Calculated properties

[HSE06+D3] trigonal ordered ZrS0.2Se1.8 (space group P3m1), P = 1.5 GPa: (V − V_0)/V_0 = -5.452 %
[PBEsol] rhombohedral CsCoS2 (cesium cobalt sulfide) (space group R3m), constrained to the CsIrS2 lattice: C13 = 19.64 GPa, C33 = 94.66 GPa, C44 = 27.00 GPa, Poisson's ratio ν_H in the Hill approximation = 0.210, v_L (polycrystal) = 4.225 km/s, aggregate shear-wave velocity V_S = 2.560 km/s